Calculated properties

The reaction Si2H6(g) → SiH3* + SiH3* (dissociative adsorption; SiH3 goes to the Ge adatom and SiH3 to the Ge rest atom) at an adatom and the nearest rest atom (bare Ge and bare Ge) on clean (111) surface of germanium in its 2×2 adatom reconstruction (1.66 nm² cell) was studied in r2SCAN+rVV10 (remark: this method missed its lab check on barriers), where its activation barrier (from the adsorbed state) equals 0.78 eV, its transition-state energy (relative to the separated reactants) equals 0.43 eV, its reverse barrier equals 1.74 eV and its overall barrier (largest rise from any state to a later one) equals 0.78 eV.
The reaction O-H* + Si(nPr)Cl3 → O-Si(nPr)Cl2* + HCl (Si(nPr)Cl3 = trichloro(propyl)silane) on methyl-functionalized amorphous SiO₂ (model of SiOCH) with 2.8 Si-CH₃/nm² and 1.4 OH/nm² (1.45 nm² cell) was studied in rev-vdW-DF2//r2SCAN+rVV10 (remark: r2SCAN+rVV10 missed its lab check on barriers; one patch of a glass that a learned potential made; the slab may have a lower form), where its activation barrier (from the adsorbed state) equals 1.08 eV and its transition-state energy (relative to the separated reactants) equals 0.45 eV.
The reaction Si-H* + Si2H6 → Si-SiH3* + SiH4 (ligand exchange on a hydrogen-ended surface) on Si(100)-2×1 slab with the dangling bond of every dimer atom saturated by one H (1.18 nm² cell) was studied in r2SCAN+rVV10 (remark: not checked against measurements), where its activation barrier (from the adsorbed state) equals 2.19 eV, its transition-state energy (relative to the separated reactants) equals 1.84 eV, its reverse barrier (from the adsorbed products) equals 2.30 eV and its overall barrier (largest rise from any state to a later one, desorption included) equals 2.19 eV.
Within HSE06-D3(BJ)//r2SCAN+rVV10 with a CCSD(T) cluster correction, the etch step (*N)2(*NH)SiF + HF(g) + H2O(g) → (*N)2SiF2···*NH2 + H2O(g) (HF adding across the Si-N back bond (to *NH), with H2O as the proton's relay) on β-Si3N4(0001) with 6.0 F and 6.0 NH per nm² (1.50 nm² cell) (remark: r2SCAN+rVV10 missed its lab check on barriers) is found to have an activation barrier (from the adsorbed state) of 1.56 eV, a transition-state energy (relative to the separated reactants) of 0.73 eV and a reverse barrier (from the adsorbed products) of 0.62 eV.
Within HSE06-D3(BJ)//r2SCAN+rVV10, the reaction SiH4 → SiH3* + H* (opening one of the surface's Si-Ge bonds) on 2×1 reconstruction of the Si₀.₅Ge₀.₅ (100) surface terminated with one hydrogen per dimerized atom (1.22 nm² cell) (remark: r2SCAN+rVV10 missed its lab check on barriers; one random arrangement of the alloy) is found to have an activation barrier (from the adsorbed state) of 2.12 eV and a transition-state energy (relative to the separated reactants) of 1.80 eV.